Calculated properties

GGA-PBEsol run on naquite (iron monosilicide) finished: lowest q = 0 optical phonon frequency ν_opt (minus sign if imaginary) = 211.9 cm⁻¹